clean TiN(100) surface, MoCl5 adsorbed on a full inhibitor layer of acetic acid (bound by AcOH → C2H3O2* + ½ H2; 5.6 per nm²), 1.78 nm² supercell, gas pressure 10 Pa / transition-state theory on r²SCAN+rVV10 (remark: not checked against measurements; each molecule is taken to wait as the bound ion; the adsorbed precursor is ionized, so this holds only at about one per cell; with estimated vibrations) / log10 of the fractional coverage of physisorbed or chemisorbed intact molecules in equilibrium with the gas at 400 °C, not counting reactions: 0.0